DFT results

tetragonal SnCu4 (space group I4/m), -1.6% biaxial strain parallel to (001) by DFT-PBEsol => wavenumber of the lowest-lying optical phonon at the Brillouin zone centre (negative if imaginary) 112.8 cm^-1
hexagonal SnAu (space group P6/mmm), constrained to the CuSn lattice by MACE-MPA-0 (machine-learned potential) => wavenumber of the lowest-lying optical phonon at the Brillouin zone centre (negative if imaginary) -82.34 cm^-1
orthorhombic Ga2RhMg3 (space group Immm) by DFT-PBEsol => wavenumber of the lowest-lying optical phonon at the Brillouin zone centre (negative if imaginary) 74.77 cm^-1
triclinic InZn3AgO5 (space group P1) by DFT-PBEsol => wavenumber of the lowest-lying optical phonon at the Brillouin zone centre (negative if imaginary) 42.21 cm^-1
tetragonal Rb2AsBr5 (space group I4mm) by r²SCAN+D4 => wavenumber of the lowest-lying optical phonon at the Brillouin zone centre (negative if imaginary) 20.66 cm^-1, average ε∞ 3.337, orientationally averaged refractive index in the long-wavelength limit 1.827, ne − no -0.205
trigonal SnMg2Te3 (space group P-3m1) by PET-OMat-S (machine-learned potential) => wavenumber of the lowest-lying optical phonon at the Brillouin zone centre (negative if imaginary) 47.98 cm^-1
hcp In (space group P63/mmc) by hybrid DFT (HSE06) => wavenumber of the lowest-lying optical phonon at the Brillouin zone centre (negative if imaginary) 32.53 cm^-1
orthorhombic GeSi3C3Sn (space group Amm2) by HISS => wavenumber of the lowest-lying optical phonon at the Brillouin zone centre (negative if imaginary) 100.8 cm^-1
cubic V2RbCsN4 (space group F-43m), ε_[110] = -1%, uniaxial by DFT (r2SCAN) => wavenumber of the lowest-lying optical phonon at the Brillouin zone centre (negative if imaginary) 39.40 cm^-1
monoclinic Au2AsPO8 (space group C2), ε_[010] = +3.6%, uniaxial by DFT-PBEsol => wavenumber of the lowest-lying optical phonon at the Brillouin zone centre (negative if imaginary) 87.92 cm^-1, average ε∞ 4.120, orientationally averaged refractive index in the long-wavelength limit 2.030
rhombohedral Bi3AsSe6 (space group R3m), +1% biaxial strain parallel to (0001) by SevenNet-0+D3(BJ) (machine-learned potential) => wavenumber of the lowest-lying optical phonon at the Brillouin zone centre (negative if imaginary) -55.49 cm^-1
monoclinic TeSe2 (space group C2), ε_[010] = -3%, uniaxial by optB88-vdW (remark: doubtful: it relaxed to a cell whose proportions differ from the given one's by over 8%) => wavenumber of the lowest-lying optical phonon at the Brillouin zone centre (negative if imaginary) 88.03 cm^-1
rhombohedral Ga2InB2As5 (space group R3m), under 1.5 GPa by DFT-PBEsol => wavenumber of the lowest-lying optical phonon at the Brillouin zone centre (negative if imaginary) 30.36 cm^-1
tetragonal Al4Ru5Nb (space group P4/mmm) by hybrid DFT (HSE06) => wavenumber of the lowest-lying optical phonon at the Brillouin zone centre (negative if imaginary) 75.93 cm^-1
orthorhombic Ru4Sr2Ge2AsP (space group Amm2), -1% biaxial strain parallel to (100) by MACE-MPA-0 (machine-learned potential) => wavenumber of the lowest-lying optical phonon at the Brillouin zone centre (negative if imaginary) 87.76 cm^-1
double perovskite La2MgGeO6, uniaxially strained by +3% along [11-20], zero transverse strain by DFT-PBEsol => wavenumber of the lowest-lying optical phonon at the Brillouin zone centre (negative if imaginary) 46.55 cm^-1, average ε∞ 4.779, orientationally averaged refractive index in the long-wavelength limit 2.186